Relaxed structures from a DFT study of these cases:
- a 2-atom Ir cluster on bare monoclinic ZrO2(-111)
- a single Ir adatom on bare monoclinic ZrO2(-111)
- a 3-atom Ir cluster on bare monoclinic ZrO2(-111)
- a 4-atom Ir cluster on bare monoclinic ZrO2(-111)
- a 5-atom Ir cluster on bare monoclinic ZrO2(-111)
- a 6-atom Ir cluster on bare monoclinic ZrO2(-111)

They can include metastable forms and reference structures, such as a clean host or a free molecule. Learned potentials proposed many of the starting structures, and made any amorphous part.

A slab (Ir2O72Zr36, net moment 2 μB), relaxed in r2SCAN+rVV10 with the first 36 atoms held:
110
Lattice="11.9703 0 0 -4.9808 11.1149 0 0 0 27.3" pbc="T T F"
O 8.003 3.232 2
O 2.352 6.937 2
O -3.298 10.642 2
O 10.682 0.442 2.446
O 5.032 4.147 2.446
O -0.619 7.852 2.446
O 4.436 0.532 2.537
O -1.214 4.237 2.537
O 5.106 7.942 2.537
O 8.232 0.659 2.926
Zr 9.528 2.347 2.899
O 2.582 4.364 2.926
Zr 3.877 6.052 2.899
O -3.069 8.069 2.926
Zr -1.773 9.757 2.899
O 1.8 2.027 3.142
O 8.12 5.732 3.142
O 2.47 9.437 3.142
Zr 3.832 2.599 3.155
Zr -1.819 6.304 3.155
Zr 4.501 10.009 3.155
Zr 6.307 0.128 3.431
Zr 0.589 0.353 3.428
Zr 0.657 3.833 3.431
Zr 6.909 4.058 3.428
Zr 6.976 7.538 3.431
Zr 1.258 7.762 3.428
O 5.876 2.143 3.948
O 0.226 5.848 3.948
O 6.546 9.553 3.948
O -0.562 2.257 4.149
O 5.758 5.962 4.149
O 0.108 9.667 4.149
O 8.593 3.098 4.498
O 2.943 6.803 4.498
O -2.708 10.508 4.498
O 3.781 2.969 5.139
O -1.869 6.7 5.12
O 4.455 10.389 5.136
O 6.697 0.219 5.508
O 1.047 3.903 5.504
O 7.365 7.635 5.507
O 0.252 0.322 5.728
O 6.562 4.012 5.736
O 0.913 7.724 5.712
Zr 5.541 2.071 6.045
Zr 6.21 9.483 6.043
O -1.404 4.168 6.148
Zr -0.107 5.783 6.06
O 4.247 0.473 6.162
O 4.916 7.893 6.173
Zr -0.279 2.307 6.281
Zr 6.045 6.013 6.288
Zr 0.392 9.698 6.308
Zr 8.62 3.617 6.504
Zr 2.954 7.311 6.498
Zr -2.678 11.044 6.505
O 9.738 1.734 6.62
O 4.112 5.438 6.634
O -1.542 9.149 6.674
Zr 8.452 0.142 6.75
Zr 2.802 3.845 6.759
Zr -2.841 7.532 6.752
O 2.47 9.319 7.048
O 1.767 1.918 7.105
O 8.098 5.607 7.062
O 1.682 5.667 7.236
O 7.287 1.979 7.302
O -3.999 9.428 7.289
O -1.2 6.528 7.625
O 4.564 2.913 7.687
O 5.243 10.364 7.67
O -0.272 2.844 8.317
O 6.131 6.593 8.298
O 0.488 10.398 8.316
O 2.621 0 8.644
O 8.892 3.641 8.633
O 3.35 7.403 8.645
O 0.805 7.674 8.814
O 8.12 0.051 8.866
O 2.491 3.82 8.874
O -3.155 7.52 8.874
Zr 7.797 5.574 9.347
Zr 2.152 9.193 9.27
Zr 1.43 1.931 9.387
Zr 7.661 2.064 9.371
Zr 2.145 5.859 9.37
Zr -3.616 9.54 9.351
O 6.556 3.882 9.612
Zr -1.095 7.128 9.619
Zr 5.189 10.732 9.644
O 0.236 0.255 9.664
Zr 4.537 3.337 9.656
O 0.136 5.282 9.759
Zr -1.279 3.552 9.886
Zr 5.201 7.286 9.921
O 6.464 9.011 9.918
Zr -0.562 10.999 9.868
O 5.8 1.511 10.036
O 4.067 5.382 10.177
O -1.761 9.192 10.244
O 9.556 1.71 10.27
O 3.313 1.78 10.35
O -2.291 5.46 10.293
O 4.01 9.194 10.338
O 0.354 2.851 10.831
O 6.735 6.395 10.796
O 0.9 9.776 10.881
Ir 0.739 5.557 11.625
Ir 0.862 7.868 11.564

A slab (Ir2O72Zr36, net moment 2 μB), relaxed in r2SCAN+rVV10 with the first 36 atoms held:
110
Lattice="11.9703 0 0 -4.9808 11.1149 0 0 0 27.3" pbc="T T F"
O 8.003 3.232 2
O 2.352 6.937 2
O -3.298 10.642 2
O 10.682 0.442 2.446
O 5.032 4.147 2.446
O -0.619 7.852 2.446
O 4.436 0.532 2.537
O -1.214 4.237 2.537
O 5.106 7.942 2.537
O 8.232 0.659 2.926
Zr 9.528 2.347 2.899
O 2.582 4.364 2.926
Zr 3.877 6.052 2.899
O -3.069 8.069 2.926
Zr -1.773 9.757 2.899
O 1.8 2.027 3.142
O 8.12 5.732 3.142
O 2.47 9.437 3.142
Zr 3.832 2.599 3.155
Zr -1.819 6.304 3.155
Zr 4.501 10.009 3.155
Zr 6.307 0.128 3.431
Zr 0.589 0.353 3.428
Zr 0.657 3.833 3.431
Zr 6.909 4.058 3.428
Zr 6.976 7.538 3.431
Zr 1.258 7.762 3.428
O 5.876 2.143 3.948
O 0.226 5.848 3.948
O 6.546 9.553 3.948
O -0.562 2.257 4.149
O 5.758 5.962 4.149
O 0.108 9.667 4.149
O 8.593 3.098 4.498
O 2.943 6.803 4.498
O -2.708 10.508 4.498
O 3.779 2.951 5.134
O -1.877 6.662 5.143
O 4.441 10.379 5.132
O 6.691 0.217 5.513
O 1.046 3.92 5.51
O 7.363 7.609 5.512
O 0.239 0.31 5.741
O 6.57 4.013 5.735
O 0.91 7.717 5.741
Zr 5.545 2.065 6.046
Zr -0.111 5.78 6.05
Zr 6.211 9.481 6.062
O 4.257 0.471 6.236
O -1.399 4.175 6.182
O 4.921 7.882 6.198
Zr -0.28 2.292 6.289
Zr 6.049 5.998 6.285
Zr 0.394 9.709 6.318
Zr 8.624 3.614 6.511
Zr 2.963 7.33 6.517
Zr -2.688 10.982 6.515
O 9.752 1.729 6.627
O 4.084 5.438 6.585
O -1.56 9.12 6.59
Zr 2.811 3.86 6.727
Zr 8.453 0.119 6.756
Zr -2.854 7.543 6.771
O 1.805 1.879 7.058
O 8.105 5.597 7.092
O 2.435 9.314 7.077
O 7.303 1.983 7.297
O 1.644 5.696 7.296
O -4 9.385 7.263
O 4.586 2.981 7.649
O -1.081 6.627 7.685
O 5.181 10.333 7.655
O -0.194 2.882 8.309
O 6.045 6.464 8.312
O 0.366 10.14 8.362
O 3.247 7.345 8.649
O 8.943 3.626 8.651
O -2.379 11.024 8.674
O 2.475 3.773 8.828
O 8.095 0.045 8.878
O -3.168 7.48 8.885
Zr 1.551 1.85 9.249
O 0.11 0.258 9.347
Zr 7.684 2.066 9.372
Zr 7.752 5.57 9.385
Zr 2.045 5.768 9.378
Zr 2.048 9.253 9.412
Zr -3.652 9.459 9.454
Zr 4.552 3.36 9.623
O 6.585 3.883 9.681
Zr -1.107 6.927 9.681
O 0.905 7.531 9.722
O 6.377 8.954 9.747
Zr 5.11 10.697 9.668
O 5.771 1.552 9.882
Zr -1.221 3.515 9.882
Zr 5.114 7.271 9.897
O 0.144 5.157 9.95
Zr -0.539 11.025 9.991
O 9.538 1.672 10.276
O 3.36 1.857 10.297
O 3.912 5.376 10.267
O -2.332 5.401 10.361
O -1.622 8.871 10.432
O 3.95 9.135 10.386
O 6.666 6.418 10.797
O 1.014 10.115 10.846
O 0.261 2.468 10.897
Ir 0.652 0.526 11.408
Ir -2.636 10.069 11.771

A slab (Ir2O72Zr36), relaxed in r2SCAN+rVV10 with the first 36 atoms held:
110
Lattice="11.9703 0 0 -4.9808 11.1149 0 0 0 27.3" pbc="T T F"
O 8.003 3.232 2
O 2.352 6.937 2
O -3.298 10.642 2
O 10.682 0.442 2.446
O 5.032 4.147 2.446
O -0.619 7.852 2.446
O 4.436 0.532 2.537
O -1.214 4.237 2.537
O 5.106 7.942 2.537
O 8.232 0.659 2.926
Zr 9.528 2.347 2.899
O 2.582 4.364 2.926
Zr 3.877 6.052 2.899
O -3.069 8.069 2.926
Zr -1.773 9.757 2.899
O 1.8 2.027 3.142
O 8.12 5.732 3.142
O 2.47 9.437 3.142
Zr 3.832 2.599 3.155
Zr -1.819 6.304 3.155
Zr 4.501 10.009 3.155
Zr 6.307 0.128 3.431
Zr 0.589 0.353 3.428
Zr 0.657 3.833 3.431
Zr 6.909 4.058 3.428
Zr 6.976 7.538 3.431
Zr 1.258 7.762 3.428
O 5.876 2.143 3.948
O 0.226 5.848 3.948
O 6.546 9.553 3.948
O -0.562 2.257 4.149
O 5.758 5.962 4.149
O 0.108 9.667 4.149
O 8.593 3.098 4.498
O 2.943 6.803 4.498
O -2.708 10.508 4.498
O 3.77 2.962 5.13
O -1.872 6.657 5.14
O 4.446 10.375 5.139
O 6.689 0.198 5.518
O 1.046 3.924 5.51
O 7.367 7.623 5.507
O 0.242 0.299 5.741
O 6.56 4.02 5.736
O 0.921 7.722 5.735
Zr -0.103 5.771 6.049
Zr 6.208 9.477 6.049
Zr 5.542 2.078 6.07
O 4.26 0.461 6.243
O -1.394 4.182 6.202
O 4.915 7.885 6.169
Zr -0.27 2.296 6.289
Zr 6.04 6.001 6.293
Zr 0.391 9.702 6.306
Zr 8.616 3.599 6.507
Zr 2.969 7.328 6.508
Zr -2.687 11.012 6.512
O 9.76 1.724 6.619
O 4.097 5.447 6.635
O -1.58 9.128 6.566
Zr -2.844 7.542 6.744
Zr 8.453 0.14 6.757
Zr 2.81 3.83 6.762
O 1.774 1.888 7.07
O 8.107 5.595 7.065
O 2.442 9.315 7.102
O 7.328 1.991 7.25
O 1.653 5.703 7.296
O -4.017 9.369 7.305
O 4.502 2.929 7.634
O -1.058 6.676 7.675
O 5.239 10.325 7.679
O -0.234 2.83 8.306
O 6.122 6.621 8.303
O 0.338 10.03 8.367
O -2.428 11.016 8.64
O 8.954 3.694 8.676
O 3.265 7.378 8.654
O 8.128 0.05 8.857
O 2.443 3.764 8.883
O -3.162 7.452 8.866
O 6.429 3.928 9.249
Zr 7.853 5.546 9.313
Zr 1.407 1.825 9.358
Zr 7.775 2.079 9.408
Zr 2.035 5.801 9.373
Zr 2.117 9.275 9.386
Zr -3.652 9.448 9.383
O 5.686 1.444 9.492
O 0.216 0.135 9.65
Zr 4.425 3.28 9.681
Zr -1.103 7.018 9.66
Zr 5.183 10.701 9.66
O 0.933 7.615 9.81
Zr -1.16 3.562 9.919
O 0.122 5.261 9.856
Zr 5.113 7.221 9.891
Zr -0.642 10.899 9.918
O 6.456 8.882 9.999
O 9.709 1.626 10.166
O 3.265 1.679 10.339
O 3.863 5.422 10.264
O -1.772 9.081 10.318
O -2.292 5.506 10.379
O 3.979 9.146 10.367
O 0.364 2.67 10.807
O 6.583 6.098 10.828
O 1.071 10.28 10.866
Ir 6.55 3.875 11.238
Ir 6.254 1.362 11.383

A slab (Ir2O72Zr36), relaxed in r2SCAN+rVV10 with the first 36 atoms held:
110
Lattice="11.9703 0 0 -4.9808 11.1149 0 0 0 27.3" pbc="T T F"
O 8.003 3.232 2
O 2.352 6.937 2
O -3.298 10.642 2
O 10.682 0.442 2.446
O 5.032 4.147 2.446
O -0.619 7.852 2.446
O 4.436 0.532 2.537
O -1.214 4.237 2.537
O 5.106 7.942 2.537
O 8.232 0.659 2.926
Zr 9.528 2.347 2.899
O 2.582 4.364 2.926
Zr 3.877 6.052 2.899
O -3.069 8.069 2.926
Zr -1.773 9.757 2.899
O 1.8 2.027 3.142
O 8.12 5.732 3.142
O 2.47 9.437 3.142
Zr 3.832 2.599 3.155
Zr -1.819 6.304 3.155
Zr 4.501 10.009 3.155
Zr 6.307 0.128 3.431
Zr 0.589 0.353 3.428
Zr 0.657 3.833 3.431
Zr 6.909 4.058 3.428
Zr 6.976 7.538 3.431
Zr 1.258 7.762 3.428
O 5.876 2.143 3.948
O 0.226 5.848 3.948
O 6.546 9.553 3.948
O -0.562 2.257 4.149
O 5.758 5.962 4.149
O 0.108 9.667 4.149
O 8.593 3.098 4.498
O 2.943 6.803 4.498
O -2.708 10.508 4.498
O 3.764 2.953 5.118
O -1.875 6.646 5.141
O 4.437 10.379 5.15
O 6.7 0.191 5.515
O 1.026 3.919 5.505
O 7.369 7.609 5.516
O 0.252 0.309 5.733
O 6.56 4.005 5.738
O 0.932 7.73 5.742
Zr -0.116 5.769 6.047
Zr 5.56 2.059 6.056
Zr 6.199 9.491 6.051
O 4.262 0.462 6.231
O 4.924 7.886 6.191
Zr -0.281 2.298 6.305
O -1.402 4.18 6.265
Zr 6.049 5.986 6.29
Zr 0.405 9.704 6.293
Zr 8.599 3.556 6.542
Zr 2.977 7.335 6.513
Zr -2.679 11.001 6.488
O 9.751 1.725 6.582
O 4.085 5.447 6.592
O -1.574 9.123 6.566
Zr 2.8 3.853 6.711
Zr -2.853 7.532 6.749
Zr 8.466 0.15 6.824
O 1.786 1.885 7.069
O 8.122 5.555 7.1
O 2.471 9.336 7.137
O 7.301 1.96 7.272
O 1.638 5.69 7.287
O -4.001 9.394 7.298
O 4.492 2.965 7.59
O -1.056 6.68 7.673
O 5.275 10.377 7.669
O -0.242 2.776 8.338
O 6.08 6.526 8.296
O 0.36 10.066 8.334
O 3.251 7.318 8.628
O -2.411 11.045 8.636
O 8.941 3.518 8.771
O 2.448 3.754 8.84
O -3.183 7.458 8.841
O 8.221 0.122 8.996
Zr 1.501 1.801 9.279
O 6.431 3.917 9.36
Zr 7.743 5.524 9.358
Zr 2.045 5.783 9.357
Zr 2.086 9.256 9.409
Zr -3.594 9.444 9.373
O 5.598 1.495 9.502
Zr 7.524 2.091 9.577
Zr 4.462 3.3 9.572
Zr -1.128 7.059 9.642
O 0.926 7.585 9.748
Zr 5.201 10.482 9.719
O 6.459 8.844 9.85
O 0.331 0.117 9.876
Zr -1.205 3.714 9.895
O 0.129 5.268 9.899
Zr 5.11 7.16 9.916
Zr -0.543 10.961 9.893
O 3.89 5.356 10.257
O -2.326 5.532 10.316
O -1.747 9.063 10.274
O 3.285 1.742 10.353
O 3.958 9.001 10.402
O 0.483 2.677 10.844
O 6.65 6.285 10.803
O 1.022 10.173 10.804
Ir 10.912 1.44 11.187
O 7.147 2.465 11.581
Ir 8.887 2.048 11.95

A slab (Ir2O72Zr36, net moment 2 μB), relaxed in r2SCAN+rVV10 with the first 36 atoms held:
110
Lattice="11.9703 0 0 -4.9808 11.1149 0 0 0 27.3" pbc="T T F"
O 8.003 3.232 2
O 2.352 6.937 2
O -3.298 10.642 2
O 10.682 0.442 2.446
O 5.032 4.147 2.446
O -0.619 7.852 2.446
O 4.436 0.532 2.537
O -1.214 4.237 2.537
O 5.106 7.942 2.537
O 8.232 0.659 2.926
Zr 9.528 2.347 2.899
O 2.582 4.364 2.926
Zr 3.877 6.052 2.899
O -3.069 8.069 2.926
Zr -1.773 9.757 2.899
O 1.8 2.027 3.142
O 8.12 5.732 3.142
O 2.47 9.437 3.142
Zr 3.832 2.599 3.155
Zr -1.819 6.304 3.155
Zr 4.501 10.009 3.155
Zr 6.307 0.128 3.431
Zr 0.589 0.353 3.428
Zr 0.657 3.833 3.431
Zr 6.909 4.058 3.428
Zr 6.976 7.538 3.431
Zr 1.258 7.762 3.428
O 5.876 2.143 3.948
O 0.226 5.848 3.948
O 6.546 9.553 3.948
O -0.562 2.257 4.149
O 5.758 5.962 4.149
O 0.108 9.667 4.149
O 8.593 3.098 4.498
O 2.943 6.803 4.498
O -2.708 10.508 4.498
O 3.779 2.966 5.138
O -1.872 6.672 5.137
O 4.447 10.383 5.133
O 6.693 0.217 5.51
O 1.049 3.917 5.511
O 7.365 7.62 5.508
O 0.243 0.31 5.741
O 6.562 4.015 5.736
O 0.912 7.715 5.739
Zr 5.542 2.068 6.047
Zr -0.104 5.775 6.047
Zr 6.214 9.484 6.065
O 4.248 0.474 6.192
O -1.397 4.18 6.19
O 4.918 7.882 6.173
Zr -0.275 2.293 6.295
Zr 6.043 6.004 6.288
Zr 0.393 9.707 6.29
Zr 8.62 3.621 6.513
Zr 2.974 7.32 6.513
Zr -2.688 11.016 6.52
O 9.745 1.73 6.622
O 4.099 5.426 6.626
O -1.555 9.137 6.627
Zr 8.457 0.129 6.749
Zr 2.803 3.828 6.755
Zr -2.853 7.543 6.751
O 1.787 1.89 7.082
O 8.094 5.608 7.074
O 2.447 9.305 7.067
O 7.299 1.994 7.285
O 1.652 5.68 7.294
O -4 9.392 7.28
O 4.562 2.932 7.671
O -1.079 6.639 7.662
O 5.203 10.33 7.667
O -0.236 2.819 8.313
O 6.09 6.588 8.309
O 0.433 10.247 8.308
O 8.912 3.664 8.647
O 3.266 7.345 8.641
O -2.371 11.068 8.686
O 8.079 0.075 8.859
O 2.473 3.759 8.871
O -3.16 7.453 8.868
Zr 1.466 1.865 9.401
Zr 7.674 2.099 9.359
Zr 7.772 5.57 9.376
Zr 2.048 5.779 9.367
Zr 2.102 9.249 9.36
Zr -3.482 9.452 9.403
O 0.158 0.181 9.56
O 6.538 3.906 9.619
Zr -1.108 6.988 9.645
O 0.916 7.57 9.648
Zr 4.521 3.317 9.65
Zr 5.083 10.762 9.673
O 5.772 1.569 9.911
Zr -1.187 3.555 9.906
O 0.134 5.231 9.896
Zr 5.13 7.256 9.916
Zr -0.483 10.976 9.925
O 6.46 9.015 9.974
O -1.595 9.028 10.211
O 9.526 1.704 10.269
O 3.928 5.396 10.266
O 3.968 9.145 10.339
O 3.329 1.782 10.377
O -2.327 5.446 10.364
O 0.338 2.649 10.812
O 6.666 6.384 10.804
O 1.045 10.09 10.806
Ir 7.166 10.388 11.46
Ir -4.217 10.905 13.586

A slab (Ir2O72Zr36, net moment 2 μB), relaxed in PBEsol with the first 36 atoms held:
110
Lattice="11.9703 0 0 -4.9808 11.1149 0 0 0 27.3" pbc="T T F"
O 8.003 3.232 2
O 2.352 6.937 2
O -3.298 10.642 2
O 10.682 0.442 2.446
O 5.032 4.147 2.446
O -0.619 7.852 2.446
O 4.436 0.532 2.537
O -1.214 4.237 2.537
O 5.106 7.942 2.537
O 8.232 0.659 2.926
Zr 9.528 2.347 2.899
O 2.582 4.364 2.926
Zr 3.877 6.052 2.899
O -3.069 8.069 2.926
Zr -1.773 9.757 2.899
O 1.8 2.027 3.142
O 8.12 5.732 3.142
O 2.47 9.437 3.142
Zr 3.832 2.599 3.155
Zr -1.819 6.304 3.155
Zr 4.501 10.009 3.155
Zr 6.307 0.128 3.431
Zr 0.589 0.353 3.428
Zr 0.657 3.833 3.431
Zr 6.909 4.058 3.428
Zr 6.976 7.538 3.431
Zr 1.258 7.762 3.428
O 5.876 2.143 3.948
O 0.226 5.848 3.948
O 6.546 9.553 3.948
O -0.562 2.257 4.149
O 5.758 5.962 4.149
O 0.108 9.667 4.149
O 8.593 3.098 4.498
O 2.943 6.803 4.498
O -2.708 10.508 4.498
O 3.777 2.946 5.128
O -1.879 6.656 5.137
O 4.439 10.371 5.128
O 6.686 0.215 5.505
O 1.041 3.92 5.502
O 7.358 7.608 5.504
O 0.238 0.306 5.729
O 6.57 4.01 5.724
O 0.911 7.715 5.73
Zr 5.54 2.056 6.032
Zr -0.116 5.774 6.036
Zr 6.206 9.474 6.049
O 4.254 0.468 6.23
O -1.403 4.173 6.179
O 4.918 7.88 6.196
Zr -0.28 2.291 6.274
Zr 6.051 5.998 6.272
Zr 0.394 9.709 6.306
Zr 8.617 3.61 6.502
Zr 2.957 7.327 6.508
Zr -2.695 10.977 6.506
O 9.749 1.729 6.61
O 4.084 5.439 6.573
O -1.561 9.118 6.575
Zr 8.454 0.121 6.749
Zr 2.812 3.865 6.716
Zr -2.854 7.546 6.764
O 1.799 1.878 7.039
O 8.099 5.594 7.079
O 2.429 9.312 7.067
O -4.001 9.381 7.248
O 7.303 1.979 7.28
O 1.645 5.693 7.278
O 4.58 2.981 7.627
O 5.183 10.341 7.64
O -1.083 6.631 7.663
O -0.198 2.875 8.29
O 6.047 6.475 8.289
O 0.36 10.139 8.344
O 8.936 3.622 8.636
O 3.239 7.341 8.634
O -2.39 11.023 8.656
O 2.47 3.768 8.807
O 8.087 0.04 8.859
O -3.171 7.474 8.867
Zr 1.552 1.848 9.217
O 0.102 0.257 9.338
Zr 7.68 2.064 9.348
Zr 7.746 5.563 9.357
Zr 2.043 5.765 9.354
Zr 2.038 9.243 9.386
Zr -3.651 9.454 9.439
Zr 4.547 3.356 9.594
O 6.578 3.878 9.649
Zr -1.111 6.916 9.655
O 0.901 7.52 9.704
O 6.372 8.954 9.735
Zr 5.098 10.692 9.65
O 5.767 1.555 9.872
Zr -1.227 3.508 9.853
O 0.141 5.147 9.928
Zr 5.114 7.269 9.868
Zr -0.539 11.025 9.967
O 9.529 1.668 10.245
O 3.909 5.369 10.231
O 3.358 1.852 10.262
O -2.334 5.392 10.325
O 3.943 9.129 10.35
O -1.618 8.851 10.414
O 6.653 6.403 10.767
O 1.008 10.108 10.816
O 0.242 2.445 10.872
Ir 0.66 0.516 11.344
Ir -2.638 10.067 11.729

A slab (Ir2O72Zr36, net moment 2 μB), relaxed in rev-vdW-DF2 with the first 36 atoms held:
110
Lattice="11.9703 0 0 -4.9808 11.1149 0 0 0 27.3" pbc="T T F"
O 8.003 3.232 2
O 2.352 6.937 2
O -3.298 10.642 2
O 10.682 0.442 2.446
O 5.032 4.147 2.446
O -0.619 7.852 2.446
O 4.436 0.532 2.537
O -1.214 4.237 2.537
O 5.106 7.942 2.537
O 8.232 0.659 2.926
Zr 9.528 2.347 2.899
O 2.582 4.364 2.926
Zr 3.877 6.052 2.899
O -3.069 8.069 2.926
Zr -1.773 9.757 2.899
O 1.8 2.027 3.142
O 8.12 5.732 3.142
O 2.47 9.437 3.142
Zr 3.832 2.599 3.155
Zr -1.819 6.304 3.155
Zr 4.501 10.009 3.155
Zr 6.307 0.128 3.431
Zr 0.589 0.353 3.428
Zr 0.657 3.833 3.431
Zr 6.909 4.058 3.428
Zr 6.976 7.538 3.431
Zr 1.258 7.762 3.428
O 5.876 2.143 3.948
O 0.226 5.848 3.948
O 6.546 9.553 3.948
O -0.562 2.257 4.149
O 5.758 5.962 4.149
O 0.108 9.667 4.149
O 8.593 3.098 4.498
O 2.943 6.803 4.498
O -2.708 10.508 4.498
O 3.774 2.948 5.144
O 4.437 10.377 5.142
O -1.882 6.662 5.152
O 6.692 0.218 5.52
O 1.049 3.921 5.517
O 7.365 7.61 5.52
O 6.566 4.009 5.746
O 0.237 0.306 5.752
O 0.907 7.715 5.753
Zr 5.542 2.062 6.054
Zr -0.114 5.778 6.057
Zr 6.207 9.479 6.072
O -1.404 4.173 6.195
O 4.917 7.879 6.212
O 4.252 0.468 6.252
Zr -0.279 2.293 6.3
Zr 6.051 6.001 6.299
Zr 0.395 9.711 6.333
Zr 8.616 3.606 6.524
Zr 2.956 7.322 6.531
Zr -2.696 10.974 6.53
O 9.749 1.725 6.637
O 4.084 5.434 6.597
O -1.561 9.116 6.603
Zr 2.81 3.854 6.747
Zr 8.453 0.113 6.778
Zr -2.855 7.538 6.793
O 1.8 1.876 7.077
O 8.101 5.593 7.109
O 2.432 9.31 7.095
O 7.296 1.975 7.32
O 1.639 5.688 7.318
O -4.006 9.379 7.288
O 4.586 2.971 7.675
O -1.08 6.619 7.706
O 5.184 10.327 7.681
O -0.205 2.872 8.334
O 6.039 6.462 8.337
O 0.359 10.135 8.39
O 8.94 3.622 8.672
O 3.248 7.34 8.671
O -2.384 11.024 8.702
O 8.089 0.036 8.907
O 2.472 3.765 8.856
O -3.172 7.471 8.914
Zr 1.547 1.844 9.276
O 0.1 0.257 9.387
Zr 7.677 2.061 9.401
Zr 7.746 5.564 9.415
Zr 2.043 5.763 9.408
Zr 2.041 9.245 9.445
Zr -3.65 9.453 9.492
Zr 4.544 3.35 9.656
O 6.577 3.878 9.713
Zr -1.111 6.915 9.71
Zr 5.1 10.687 9.708
O 0.902 7.522 9.758
O 6.374 8.947 9.786
O 5.765 1.544 9.925
Zr -1.233 3.506 9.916
Zr 5.108 7.262 9.935
O 0.142 5.144 9.986
Zr -0.547 11.013 10.034
O 9.525 1.669 10.32
O 3.35 1.848 10.346
O 3.904 5.369 10.311
O -2.339 5.389 10.403
O 3.942 9.122 10.432
O -1.614 8.857 10.465
O 6.663 6.406 10.84
O 0.252 2.458 10.942
O 1.015 10.104 10.89
Ir 0.642 0.514 11.44
Ir -2.649 10.052 11.824

A slab (Ir2O72Zr36, net moment 2 μB), relaxed in PBEsol with the first 36 atoms held:
110
Lattice="11.9703 0 0 -4.9808 11.1149 0 0 0 27.3" pbc="T T F"
O 8.003 3.232 2
O 2.352 6.937 2
O -3.298 10.642 2
O 10.682 0.442 2.446
O 5.032 4.147 2.446
O -0.619 7.852 2.446
O 4.436 0.532 2.537
O -1.214 4.237 2.537
O 5.106 7.942 2.537
O 8.232 0.659 2.926
Zr 9.528 2.347 2.899
O 2.582 4.364 2.926
Zr 3.877 6.052 2.899
O -3.069 8.069 2.926
Zr -1.773 9.757 2.899
O 1.8 2.027 3.142
O 8.12 5.732 3.142
O 2.47 9.437 3.142
Zr 3.832 2.599 3.155
Zr -1.819 6.304 3.155
Zr 4.501 10.009 3.155
Zr 6.307 0.128 3.431
Zr 0.589 0.353 3.428
Zr 0.657 3.833 3.431
Zr 6.909 4.058 3.428
Zr 6.976 7.538 3.431
Zr 1.258 7.762 3.428
O 5.876 2.143 3.948
O 0.226 5.848 3.948
O 6.546 9.553 3.948
O -0.562 2.257 4.149
O 5.758 5.962 4.149
O 0.108 9.667 4.149
O 8.593 3.098 4.498
O 2.943 6.803 4.498
O -2.708 10.508 4.498
O 3.775 2.957 5.132
O -1.876 6.663 5.131
O 4.444 10.373 5.128
O 6.688 0.216 5.503
O 1.043 3.915 5.504
O 7.36 7.619 5.501
O 0.243 0.307 5.729
O 6.562 4.012 5.726
O 0.912 7.712 5.728
Zr 5.536 2.06 6.033
Zr -0.11 5.768 6.033
Zr 6.209 9.477 6.051
O 4.245 0.47 6.189
O -1.4 4.177 6.189
O 4.915 7.879 6.173
Zr -0.274 2.291 6.281
Zr 6.043 6.003 6.275
Zr 0.394 9.705 6.277
Zr 8.613 3.616 6.504
Zr 2.967 7.315 6.505
Zr -2.695 11.011 6.512
O 9.742 1.729 6.605
O 4.096 5.424 6.612
O -1.557 9.136 6.611
Zr 8.457 0.131 6.741
Zr 2.801 3.829 6.748
Zr -2.854 7.547 6.745
O 1.78 1.887 7.07
O 8.087 5.606 7.062
O 2.442 9.302 7.054
O 7.299 1.99 7.268
O 1.651 5.675 7.277
O -4.002 9.388 7.266
O 4.557 2.936 7.649
O -1.083 6.646 7.639
O 5.205 10.337 7.65
O -0.242 2.807 8.296
O 6.086 6.585 8.291
O 0.431 10.242 8.289
O 8.902 3.66 8.633
O 3.255 7.34 8.628
O -2.377 11.064 8.669
O 8.072 0.071 8.838
O 2.464 3.752 8.852
O -3.168 7.448 8.851
Zr 7.67 2.095 9.335
Zr 7.766 5.558 9.349
Zr 2.044 5.775 9.344
Zr 2.096 9.239 9.334
Zr 1.457 1.853 9.38
Zr -3.477 9.451 9.386
O 0.159 0.155 9.562
Zr 4.513 3.308 9.621
O 6.531 3.894 9.594
Zr -1.114 6.98 9.617
O 0.91 7.56 9.633
Zr 5.076 10.765 9.647
O 5.767 1.563 9.891
Zr -1.187 3.55 9.88
O 0.129 5.225 9.868
Zr 5.126 7.24 9.894
Zr -0.482 10.971 9.899
O 6.461 8.996 9.998
O 9.523 1.694 10.232
O 3.924 5.388 10.231
O -1.595 9.023 10.177
O 3.327 1.776 10.338
O -2.329 5.441 10.326
O 3.972 9.144 10.293
O 0.329 2.642 10.782
O 6.652 6.356 10.775
O 1.039 10.08 10.776
Ir 7.158 10.326 11.474
Ir -4.196 10.832 13.548
